{"compound": "Cd₄HgSeTe₄", "space_group": "Cm, monoclinic", "system": "Ga_{Cd} (site 4 of 4), 1 in 12", "method": "r2SCAN+D3(BJ)-ATM", "remark": "doubtful", "substitution energy E_sub [eV]": 1.00}
{"compound": "Sc₈As₃PSe₄", "space_group": "R-3m, rhombohedral", "system": "B_{Se} (site 1 of 2), 1 in 8", "method": "DFT-PBEsol", "substitution energy E_sub [eV]": 3.30}
{"compound": "magnesium metasilicate post-perovskite", "system": "B_{Si}, 1 in 12", "method": "DFT-r2SCAN", "substitution energy E_sub [eV]": 5.17}
{"compound": "Ni₂Sn", "space_group": "P6₃/mmc, hexagonal", "system": "Pd_{Ni} (11-fold site), 1 in 24", "method": "r2SCAN+rVV10", "remark": "doubtful: it includes the strain energy of another functional's geometry", "substitution energy E_sub [eV]": -0.14}
{"compound": "Ba₂Nb₅O₉", "space_group": "P4/mmm, tetragonal", "system": "La_{Ba}, 1 in 4", "method": "DFT-PBEsol", "substitution energy E_sub [eV]": 0.47}
{"compound": "Sr₂H₃B₅O₁₁", "space_group": "C2, monoclinic", "system": "F_{O} (site 6 of 6), 1 in 22", "method": "SevenNet-0 (machine-learned potential)", "substitution energy E_sub [eV]": 1.01}
{"compound": "K₂TlInO₄", "space_group": "P2/m, monoclinic", "system": "Cd_{Tl}, 1 in 6", "method": "r2SCAN+D3(BJ)-ATM", "substitution energy E_sub [eV]": 0.53}
{"compound": "SrZn5", "space_group": "P6/mmm", "system": "Pd substituting for Zn (6-fold site), 1 in 30", "method": "DFT-r2SCAN", "substitution energy E_sub [eV]": -0.79}